Simulation summary

Within HSE06, LiMoOsAl (F-43m) (-2.4% biaxial strain in the (001) plane) (remark: without LO-TO splitting) is found to have a highest-frequency Γ mode without LO–TO splitting of 499 cm-1.